## cubic K₂FeCl₆ (Fm3̄m)
PBE results
formation energy from the elements: -1.3 eV per atom

## trigonal MgBr₂ (magnesium bromide) (P3̄m1)
PBE results
formation energy from the elements: -1.5 eV per atom
experiment: MgBr2 (hexagonal, P-3m1): formation enthalpy -524.3 kJ/mol (298 K)

## cubic BaPt (Fm3̄m), no spin
r2SCAN+rVV10 results
formation energy from the elements: -0.7 eV per atom

## orthorhombic AgPb₂SbTe₄ (Cmmm)
PBE results
formation energy from the elements: -0.2 eV per atom